Simulation summary

Task: estimate the r2SCAN+SOC result for hcp Au [P63/mmc].
Answer: density of states N(E) averaged over approximately E_F ± 0.2 eV 0.296 states/eV per atom and Fermi-surface average of v_F 13.11 10⁵ m/s